Simulation summary

CuTa2O6 (copper(II) tantalate) (Immm, No. 71) by r2SCAN meta-GGA -> volume 12 Å³ per atom